Computed values

gas-phase reaction TiI(OMe)3 → Ti(OMe)3 + I
functional: a collision-limit estimate on CCSD(T)//PBE0-D3(BJ)
remark: not checked against measurements
log10 of an upper bound on the high-pressure rate constant in s⁻¹ (200 °C): -13.4
log10 of an upper bound on the high-pressure rate constant in s⁻¹ (300 °C): -8.0
log10 of an upper bound on the high-pressure rate constant in s⁻¹ (400 °C): -4.2

gas-phase reaction LaCp2(OtBu) → LaCp2 + OtBu
functional: a collision-limit estimate on r2SCAN-D4//PBE0-D3(BJ)
remark: not checked against measurements
log10 of an upper bound on the high-pressure rate constant in s⁻¹ (200 °C): -31.0
log10 of an upper bound on the high-pressure rate constant in s⁻¹ (300 °C): -22.2
log10 of an upper bound on the high-pressure rate constant in s⁻¹ (400 °C): -16.0

gas-phase reaction AlH2Me → AlHMe + H
functional: a collision-limit estimate on r2SCAN-D4//PBE0-D3(BJ)
remark: not checked against measurements
log10 of an upper bound on the high-pressure rate constant in s⁻¹ (200 °C): -20.7
log10 of an upper bound on the high-pressure rate constant in s⁻¹ (300 °C): -14.2
log10 of an upper bound on the high-pressure rate constant in s⁻¹ (400 °C): -9.6

gas-phase reaction Cu(acac)(CNMe) → Cu(acac) + CNMe, CNMe: methyl isocyanide, acac: acetylacetonato
functional: a collision-limit estimate on r2SCAN-D4//PBE0-D3(BJ)
remark: not checked against measurements
log10 of an upper bound on the high-pressure rate constant in s⁻¹ (200 °C): -6.3
log10 of an upper bound on the high-pressure rate constant in s⁻¹ (300 °C): -2.2
log10 of an upper bound on the high-pressure rate constant in s⁻¹ (400 °C): 0.7

the gas-phase reaction NbCl5(PH3) → NbCl5 + PH3
functional: a collision-limit estimate on PBE0-D3(BJ)
remark: not checked against measurements
log10 of an upper bound on the high-pressure rate constant in s⁻¹ (200 °C): 10.5
log10 of an upper bound on the high-pressure rate constant in s⁻¹ (300 °C): 11.6
log10 of an upper bound on the high-pressure rate constant in s⁻¹ (400 °C): 12.4

gas-phase reaction La(OMe)3 → La(OMe)2 + OMe
functional: a collision-limit estimate on r2SCAN-D4//PBE0-D3(BJ)
remark: not checked against measurements
log10 of an upper bound on the high-pressure rate constant in s⁻¹ (200 °C): -28.6
log10 of an upper bound on the high-pressure rate constant in s⁻¹ (300 °C): -20.4
log10 of an upper bound on the high-pressure rate constant in s⁻¹ (400 °C): -14.6

gas-phase reaction LaCp2(OH) → LaCp2 + OH
functional: a collision-limit estimate on ωB97M-V//PBE0-D3(BJ)
remark: not checked against measurements
log10 of an upper bound on the high-pressure rate constant in s⁻¹ (200 °C): -40.8
log10 of an upper bound on the high-pressure rate constant in s⁻¹ (300 °C): -30.6
log10 of an upper bound on the high-pressure rate constant in s⁻¹ (400 °C): -23.5

gas-phase reaction [La(NHMe)3]2 → 2 La(NHMe)3
functional: a collision-limit estimate on ωB97M-V//PBE0-D3(BJ)
remark: not checked against measurements
log10 of an upper bound on the high-pressure rate constant in s⁻¹ (300 °C): 0.0
log10 of an upper bound on the high-pressure rate constant in s⁻¹ (400 °C): 2.8

the gas-phase reaction LaCp2(NHMe) → LaCp2 + NHMe
functional: a collision-limit estimate on ωB97M-V//PBE0-D3(BJ)
remark: not checked against measurements
log10 of an upper bound on the high-pressure rate constant in s⁻¹ (200 °C): -21.5
log10 of an upper bound on the high-pressure rate constant in s⁻¹ (300 °C): -14.3
log10 of an upper bound on the high-pressure rate constant in s⁻¹ (400 °C): -9.3

gas-phase reaction Rh(C5Me5)(CO)2 → Rh(CO)2 + C5Me5
functional: a collision-limit estimate on PBE0-D3(BJ)
remark: not checked against measurements
log10 of an upper bound on the high-pressure rate constant in s⁻¹ (200 °C): -18.0
log10 of an upper bound on the high-pressure rate constant in s⁻¹ (300 °C): -11.3
log10 of an upper bound on the high-pressure rate constant in s⁻¹ (400 °C): -6.6

the gas-phase reaction LaCp2(CF3) → LaCp2 + CF3
functional: a collision-limit estimate on ωB97M-V//PBE0-D3(BJ)
remark: not checked against measurements
log10 of an upper bound on the high-pressure rate constant in s⁻¹ (200 °C): -20.3
log10 of an upper bound on the high-pressure rate constant in s⁻¹ (300 °C): -13.4
log10 of an upper bound on the high-pressure rate constant in s⁻¹ (400 °C): -8.5

gas-phase reaction W(CO)5(CNMe) → W(CO)5 + CNMe, CNMe: methyl isocyanide
functional: a collision-limit estimate on ωB97M(2)//PBE0-D3(BJ)
remark: not checked against measurements
log10 of an upper bound on the high-pressure rate constant in s⁻¹ (200 °C): -6.1
log10 of an upper bound on the high-pressure rate constant in s⁻¹ (300 °C): -1.9
log10 of an upper bound on the high-pressure rate constant in s⁻¹ (400 °C): 1.0